Within PET-OMat-S (machine-learned potential), Ge₂Nb₃Ru₃Si (P31m, #157) (remark: without LO-TO splitting) is found to have a highest-frequency Γ mode without LO–TO splitting of 411 cm^-1.

Nb₂Ti₃V₄ (P-3m1, #164) was studied in DFT-PBEsol (remark: without LO-TO splitting), where its highest-frequency Γ mode without LO–TO splitting equals 266 cm^-1.

FeNi₄Pd₄ (C2/m, #12) was studied in DFT-PBEsol (remark: without LO-TO splitting), where its highest-frequency Γ mode without LO–TO splitting equals 250 cm^-1.

Within DFT (LDA), Hf₃Ni₄V (P4/mmm, #123) (remark: doubtful; without LO-TO splitting) is found to have a highest-frequency Γ mode without LO–TO splitting of 225 cm^-1.

ScAlPAs (Cm) was studied in PET-OMat-S+D3(BJ) (machine-learned potential) (remark: without LO-TO splitting), where its highest-frequency Γ mode without LO–TO splitting equals 438 cm^-1.

Within MACE-MPA-0 (machine-learned potential), AgIr₃NiRh (Amm2, #38) (remark: without LO-TO splitting) is found to have a highest-frequency Γ mode without LO–TO splitting of 258 cm^-1.

AuTi₂Zr₂ (Cmmm, #65) was studied in EAM (force field) (remark: doubtful: it relaxed to a cell whose proportions differ from the given one's by over 8%; without LO-TO splitting), where its highest-frequency Γ mode without LO–TO splitting equals 241 cm^-1.

SrYAuS3 (Cmcm) was studied in DFT-PBEsol (remark: without LO-TO splitting), where its highest-frequency Γ mode without LO–TO splitting equals 304 cm^-1.